Calculated properties

decomposition of chemisorbed or physisorbed C2H5 to surface-bound CH3CH and H on Hf/N-terminated HfN(100) | harmonic transition-state theory on r2SCAN+rVV10//rev-vdW-DF2 (remark: the same calculation in rev-vdW-DF2 missed its lab check on barriers) | log10 of the forward rate constant in s⁻¹ at 200 °C -1.5 | log10 of the forward rate constant in s⁻¹ at 300 °C 1.0 | log10 of the forward rate constant in s⁻¹ at 400 °C 2.8 | log10 of the site-normalized backward rate constant in s⁻¹ at unit coverages, 300 °C 5.6
bare monoclinic HfO2(-111), etch step Cl2(g) → Cl (on 1 Hf and 1 O) + Cl (on 1 Hf), with the surface's Hf-O parted (Cl2 breaking its Cl-Cl bond), 1.31 nm² cell | RPBE//r2SCAN+rVV10 (remark: not checked against measurements) | initial-state adsorption energy E_ads (negative values indicate binding) 0.01 eV | energy of the product relative to the separated reactants 0.26 eV
Ga-Zn-O in the amorphous phase (Ga:Zn at. ratio 5:1), O atom (neighbours Ga at 1.81 Å (which has 4 O), Ga at 1.93 Å (5 O), Zn at 1.97 Å (4 O); 2.85 Å from the defect) at an O vacancy (charge +2; the missing O was bonded to 2 Ga and 1 Zn; nearest metals Ga at 1.6 Å, Ga at 2.4 Å, Zn at 2.8 Å, Ga at 3.4 Å and Ga at 3.6 Å) | HSE06 ΔSCF on r2SCAN geometries (remark: not checked against measurements; a learned potential made the glass; without the cell's charged background, about 0.2 eV higher per unit of positive charge) | O 1s XPS binding energy shift vs. the mean over O atoms in the defect-free film -0.04 eV
otherwise clean GaAs(110), reaction PHC(CH3)3* → PH* + H* + CH2C(CH3)2(g) (β-hydride elimination; the group's β H atom goes to a surface As atom that is three or more bonds from its site) at two bonded surface atoms (Ga-PHC(CH3)3 and As-H), 1.35 nm² cell | transition-state theory on HSE06-D3(BJ)//r2SCAN+rVV10 (remark: not checked against measurements; a higher saddle may lie on the way) | base-10 logarithm of the barrier-crossing rate constant in s⁻¹ at 400 °C -5.3 | base-10 logarithm of the barrier-crossing rate constant in s⁻¹ at 550 °C -1.8 | base-10 logarithm of the barrier-crossing rate constant in s⁻¹ at 700 °C 0.6
B diffusion along the coincidence interface of Cu(111) with Ta-terminated WC-type TaN(0001), matched at 4:3 surface cells, rotated by 30°, TaN strained by -0.6% and -0.6% | r2SCAN (remark: this method missed its lab check; an idealized interface; may depend on the cell's width) | activation enthalpy of diffusion in the [-101] direction, including any defect formation enthalpy 0.45 eV | activation enthalpy of diffusion in the [1-21] direction, including any defect formation enthalpy 0.45 eV | change in diffusion activation energy from bulk to boundary (direction of lowest activation energy) -0.51 eV | activation energy in the easiest direction minus the bulk value, plus the segregation energy -1.98 eV
clean InP(111)A-2×2, reaction AsH2C(CH3)3(g) → AsHC(CH3)3* + H* (dissociative adsorption; AsHC(CH3)3 goes to the In atom and H to the P atom) at two bonded surface atoms (bare In and bare P), 1.80 nm² cell | r2SCAN+rVV10 | d(As–In) at the TS (bond formed) 2.72 Å | d(H–P) at the TS (bond formed) 1.70 Å | transition-state interatomic distance of the As–H bond broken in the reaction 1.83 Å | lower bound on ν_imag at the transition state 659 1/cm
amorphous oxide with a metal composition of In:Ga:Zn = 5:1:6, O atom (neighbours Zn at 1.97 Å (which has 4 O), In at 2.20 Å (3 O), In at 2.23 Å (6 O), In at 2.41 Å (6 O); 2.62 Å from the defect) at an O vacancy (charge 0; the missing O was bonded to 1 In and 2 Zn; nearest metals In at 1.3 Å, Zn at 1.7 Å, Zn at 2.7 Å, Zn at 2.8 Å and Zn at 3.2 Å) | HSE06 on r2SCAN geometries (remark: such values missed their lab check; a learned potential made the glass; includes a lasting rearrangement of the glass; the sign means little, as η is near 1) | NQCC C_Q for ¹⁷O 0.73 MHz | quadrupolar asymmetry parameter ηQ 0.98
amorphous In-Ga-Zn oxide (In:Ga:Zn = 2:3:1), O atom (bonded to 1 In and 2 Ga at 1.83 to 2.18 Å) (the lower in coupling of 2 such), defect-free, quenched sample 7 | r2SCAN (remark: such values missed their lab check; a learned potential made the glass) | NQCC C_Q for ¹⁷O 3.05 MHz | quadrupolar asymmetry parameter ηQ 0.12